Task: estimate the DFT (r2SCAN) result for Zr5Sn3H (P63/mcm).
Answer: heat of formation -0.6 eV per atom

Q: What does DFT (r2SCAN) give for the V3C (11-22) surface (P6322)?
A: The surface energy γ is 2.9 J m-2.

Task: estimate the DFT (r2SCAN) result for Sc4Si2N (Immm).
Answer: volumetric mass density 3.43 g/cc, energy relative to competing phases 247 meV per atom, cohesive energy (E_coh) 5.28 eV per atom and N(E_F) 0.29 per eV per atom

Q: What does r2SCANh give for Sr24SnGe7O40 (Imm2)?
A: The magnetic moment is 0.0 μB/atom.